First-principles data

compound; system; theory; remark; result
amorphous In-Ga oxide (In:Ga = 2:1); O atom (neighbours Ga at 1.90 Å (which has 5 O), Ga at 1.98 Å (6 O), In at 2.25 Å (6 O), In at 2.29 Å (6 O)), defect-free, quenched sample 2, 1 eV broadening, energy scale calibrated to ZnO's measured peak; r²SCAN with a full core hole; "not checked against measurements; a learned potential made the glass"; "peak cross-section of the O K-edge absorption (1st of 2 peaks) 1.22 Mb; peak cross-section of the O K-edge absorption (2nd of 2 peaks) 0.85 Mb"
InGaZnO4 (amorphous); O atom (neighbours Ga at 1.85 Å (which has 4 O), Zn at 2.07 Å (5 O), Zn at 2.12 Å (5 O), In at 2.18 Å (6 O)), defect-free, quenched sample 6, 1 eV broadening, energy scale calibrated to ZnO's measured peak; r²SCAN with half a core hole; "not checked against measurements; a learned potential made the glass"; "peak cross-section of the O K-edge absorption (1st of 3 peaks) 1.16 Mb; peak cross-section of the O K-edge absorption (2nd of 3 peaks) 1.09 Mb; peak cross-section of the O K-edge absorption (3rd of 3 peaks) 0.58 Mb"
a-InGaZnO (In:Ga:Zn = 2:1:3); O atom (neighbours Zn at 1.81 Å (which has 3 O), Zn at 1.85 Å (4 O), Zn at 1.94 Å (4 O)), defect-free, quenched sample 5, 1 eV broadening, energy scale calibrated to ZnO's measured peak; r²SCAN with a full core hole; "not checked against measurements; a learned potential made the glass"; "peak cross-section of the O K-edge absorption (1st of 3 peaks) 0.90 Mb; peak cross-section of the O K-edge absorption (2nd of 3 peaks) 0.90 Mb; peak cross-section of the O K-edge absorption (3rd of 3 peaks) 0.62 Mb"
a-Ga-Zn-O (cation ratio Ga:Zn = 5:1); O atom (neighbours Ga at 1.83 Å (which has 4 O), Ga at 1.87 Å (4 O), Ga at 1.89 Å (5 O)), defect-free, quenched sample 8, 1 eV broadening, energy scale calibrated to ZnO's measured peak; r²SCAN with a full core hole; "not checked against measurements; a learned potential made the glass"; "peak cross-section of the O K-edge absorption (1st of 2 peaks) 1.42 Mb; peak cross-section of the O K-edge absorption (2nd of 2 peaks) 0.38 Mb"
a-InGaZnO (In:Ga:Zn = 2:3:1); O atom (neighbours Ga at 1.90 Å (which has 5 O), Ga at 1.99 Å (5 O), In at 2.22 Å (6 O), In at 2.37 Å (6 O)), defect-free, quenched sample 2, 1 eV broadening, energy scale calibrated to ZnO's measured peak; LAK with a full core hole on r²SCAN geometries; "not checked against measurements; a learned potential made the glass"; "peak cross-section of the O K-edge absorption (1st of 3 peaks) 1.71 Mb; peak cross-section of the O K-edge absorption (2nd of 3 peaks) 0.66 Mb; peak cross-section of the O K-edge absorption (3rd of 3 peaks) 0.66 Mb"
a-Ga-Zn-O (cation ratio Ga:Zn = 2:1); "O atom (of a hydroxyl; neighbours Ga at 1.89 Å (which has 5 O), Zn at 1.95 Å (4 O); H at 0.968 Å; 0.97 Å from the defect) at interstitial H (charge +1; as a hydroxyl; nearest metals Zn at 2.4 Å, Ga at 2.4 Å, Ga at 2.6 Å, Zn at 2.6 Å and Ga at 2.8 Å), 1 eV broadening, energy scale calibrated to ZnO's measured peak"; r²SCAN with half a core hole; "not checked against measurements; a learned potential made the glass; includes a lasting rearrangement of the glass"; "peak cross-section of the O K-edge absorption (1st of 2 peaks) 1.66 Mb; peak cross-section of the O K-edge absorption (2nd of 2 peaks) 0.77 Mb"
a-Ga-Zn-O (cation ratio Ga:Zn = 1:2); "O atom (neighbours Ga at 1.82 Å (which has 4 O), Ga at 1.89 Å (4 O), Ga at 1.91 Å (4 O); 2.5 Å from the defect) at an O vacancy (charge +2; the missing O was bonded to 2 Ga and 2 Zn; nearest metals Zn at 2.1 Å, Ga at 2.2 Å, Ga at 2.5 Å, Zn at 2.6 Å and Zn at 3.1 Å), 1 eV broadening, energy scale calibrated to ZnO's measured peak"; LAK with a full core hole on r²SCAN geometries; "not checked against measurements; a learned potential made the glass; includes a lasting rearrangement of the glass"; "peak cross-section of the O K-edge absorption (1st of 2 peaks) 1.20 Mb; peak cross-section of the O K-edge absorption (2nd of 2 peaks) 0.56 Mb"